First-principles data

At the PBEsol ΔSCF on r2SCAN geometries level, a N interstitial defect in monoclinic hafnium oxide [P2_1/c] (charge +1, atom: Hf with 7 O at 2.05 to 2.30 Å and 1 N at 2.45 Å, 2.4 Å from the defect) (remark: such values missed their lab check, which had only other elements; the frozen core may make Hf's shifts 10 to 20% too large) shows a binding-energy shift of the Hf 4f photoemission peak from its position in the defect-free material of 0.11 eV.
According to r2SCAN ΔSCF, a Hf atom (bonded to 5 O at 1.94 to 2.27 Å and 1 F at 2.20 Å; bonded to the added F; 3.0 Å into the monoclinic HfO2(010) from the electrode's outer plane) at F on O's site (2.0 Å into the monoclinic HfO2(010) from the electrode's outer plane) in a stack of monoclinic HfO2(010) between TiN(001) electrodes with 3.7 more O per nm² (remark: atoms' shifts narrowly missed their lab check; one small model of the interface; a final state screened by an electron from the metal, up to 1 eV under the poorly screened one; the frozen core made Hf's shifts 21% too large in test molecules) has a defect-induced shift in the Hf 4f binding energy of the same atom of 0.16 eV.
According to PBEsol ΔSCF on HSE06 geometries, a Hf atom (bonded to 6 O at 1.92 to 2.39 Å; 0.7 Å into the amorphous HfO2 from the interface) in a stack of atomistic model 2 of the all-amorphous HfO2-on-SiO2 stack (remark: atoms' shifts narrowly missed their lab check; one small model of the interface; the frozen core made Hf's shifts 21% too large in test molecules) has a Hf 4f core-level shift with respect to the mean binding energy in the a-HfO2 interior of 0.07 eV, a Hf 4f binding energy shift without final-state screening, measured from the average line inside the amorphous HfO2 of -0.19 eV and a final-state (relaxation) component of the Hf 4f chemical shift referenced to the mean peak position inside the amorphous HfO2 of 0.26 eV.